r2SCAN gives InN (P63mc) with C on 1.39% of the In sites (4.5×10²⁰ cm⁻³) (periodic array of neutral dopants, at the undoped r2SCAN lattice, a competing form, site symmetry 3m) (remark: not checked against measurements) an energy relative to the preferred form with site symmetry m of 0.34 eV, a mean nearest-neighbor distance of C of 1.794 Å, a shortest nearest-neighbor distance of C of 1.421 Å, a longest nearest-neighbor distance of C of 2.913 Å and a displacement of C from the lattice site of 0.59 Å.
r2SCAN predicts that MgZnO₂:Ge (Pmc2₁, No. 26) with Ge substituting for 3.12% of the Zn (6.6×10²⁰ cm⁻³) (ordered alloy, periodic array of neutral dopants, at the undoped r2SCAN lattice, lowest competing form, site symmetry 1) (remark: not checked against measurements) has an energy relative to the preferred form with site symmetry m of 0.08 eV, a mean nearest-neighbor distance of Ge of 2.141 Å, a shortest nearest-neighbor distance of Ge of 1.945 Å, a longest nearest-neighbor distance of Ge of 2.682 Å and a displacement of Ge from the lattice site of 0.13 Å.